formula	symmetry	method	magnetic polarization J [T]	degree of spin polarisation at the Fermi energy [%]
Zn₅Pd₂Ti₄	P2/m	DFT-r2SCAN	0.012	6